DFT results

According to r2SCAN meta-GGA, SrLaN4 (space group C2) has a quadrupole coupling size (La) of 44.9 MHz and a highest NQR line (La) of 9.43 MHz.

At the r2SCAN meta-GGA level, CuCrZrS4 (space group P2/m) shows a field gradient Vzz (Cr) of 1.29 ×10²¹ V/m², a field gradient's asymmetry (Cr) of 0.25, a quadrupole coupling size (Cr) of 4.66 MHz, a highest NQR line (Cr) of 2.36 MHz, a field gradient Vzz (Zr) of 2.37 ×10²¹ V/m² and a field gradient's asymmetry (Zr) of 0.23.

At the r2SCAN meta-GGA level, β-CdP2 (space group P43212) shows an electron density of states mass of 1.4 m_e, an effective density of conduction states at 300 K of 4.1e+19 per cm³, a distance to the next conduction band of 0.00 eV, a hole mass of 0.95 m_e, a hole density of states mass of 2.6 m_e and an effective density of valence states at 300 K of 1e+20 per cm³.

At the r2SCAN meta-GGA level, Zn4OF6 (space group P63mc) shows an elastic constant (C11) of 182 GPa, an elastic constant (C12) of 122 GPa, an elastic constant (C13) of 93.7 GPa, an elastic constant (C33) of 204 GPa and an elastic constant (C44) of 30.9 GPa.